Computed values

* ClFZr (space group #194): DFT (LDA) density of states within about 0.4 eV of the Fermi level 0.828 states/eV per atom
* Co2IrPtSi4 (space group #6), 1/1 SL: DFT-PBE density of states within about 0.4 eV of the Fermi level 0.347 states/eV per atom
* Ir2TiW (space group #25): DFT-PBEsol density of states within about 0.4 eV of the Fermi level 0.912 states/eV per atom
* GaNiZn2Sb2 (space group P-4m2), 1 + 1 superlattice: DFT-PBE density of states within about 0.4 eV of the Fermi level 0.395 states/eV per atom